monoclinic TeSO₄ (space group #9) by HSE06 hybrid DFT => theoretical widest DOS gap near the Fermi level EF 4.305 eV, theoretical occupied-unoccupied gap 4.305 eV
tetragonal AgCuPS₄ (space group #82) by DFT-LDA => DOS near EF (about ±0.4 eV) 0.539 states/eV per atom
rhombohedral Li₃CoO (space group #166) by DFT (PBEsol) => maximum site-projected spin moment 1.994 μ_B
orthorhombic NaAgN₂O₄ (space group #43), (100) surface, 9.6 Å film by TASK => E_vac − E_VBM 5.5 eV
cubic Ca₆Mg₂O (space group #225), N-for-O substitution, 1 in 4 by HSE06 hybrid DFT => DOS near EF (about ±0.4 eV) 0.595 states/eV per atom
Au4Ga3Sb3 (space group P3m1) by r²SCAN+SOC => DOS near EF (about ±0.4 eV) 0.342 states/eV per atom
hexagonal Mo₅Ge₃C (space group #193) by vdW-DF3-opt1 => DOS near EF (about ±0.4 eV) 0.746 states/eV per atom
orthorhombic MgCuO₂ (space group #67), Ag-for-Cu substitution, 1 in 8 by BEEF-vdW => DOS near EF (about ±0.4 eV) 0.285 states/eV per atom
orthorhombic AgCu₂PS₄ (space group #31), Pb-for-Ag substitution, 1 in 4 by HSE06 hybrid DFT (remark: doubtful: it includes the strain energy of another functional's geometry) => energy of substitution 1.4 eV
orthorhombic SrYAgSTe₂ (space group #63), (010) surface, 14.3 Å film by DFT (PBEsol) => surface formation energy 0.6 J/m2
tetragonal AgHg₂GaSe₄ (space group #121), neutral Hg vacancy, 32-atom cell, from the pure elements by DFT (PBEsol) (remark: doubtful) => defect formation energy 1.7 eV
Ta5Co (space group C2/m) by DFT (PBEsol) => theoretical band gap 0.0 eV